Calculated properties

rev-vdW-DF2 run on surface reaction N2H4(ads) + F(ads) → NH2NH(ads) + HF(ads) on Mo(110) bearing 7.1 preadsorbed F per nm², lateral cell area: 1.12 nm² (remark: not checked against measurements; the layer rearranges into a higher form than its reference, and a lower one may exist; an adsorbed state may be short-lived) finished: ΔrE for separately adsorbed species = 0.49 eV
rev-vdW-DF2 run on Ru(CO)2* fragmentation step giving Ru(CO)* + CO* on an Ru(0001) slab (remark: this method puts whole depositions too far uphill) finished: ΔrE for separately adsorbed species = 0.18 eV